Calculated properties

* P6_3/mmc NbSe2(0001) with a Fm-3m Al(111) overlayer: r²SCAN+rVV10 work per unit area to separate the interface into two free surfaces 0.985 J m⁻², shortest distance across the interface 2.54 Å, ΔΦ (Al relative to NbSe2) -1.59 eV
* P63/mmc Zr(0001) on I4/mcm RbN3(112): r²SCAN+rVV10 (remark: this method failed a lab check: work of separation) work per unit area to separate the interface into two free surfaces 1.85 J m⁻²
* Cc Ga2Se3(010) with a Fm-3m Ag(100) overlayer: r²SCAN+rVV10 (remark: this method failed a lab check: work of separation) work per unit area to separate the interface into two free surfaces 0.990 J m⁻²
* P4_2/mnm SnO2(100) with an I4/mmm Sr4As2O(001) overlayer: r²SCAN+rVV10 work per unit area to separate the interface into two free surfaces 1.23 J m⁻², shortest distance across the interface 2.27 Å, interface dipole Δ -2.85 eV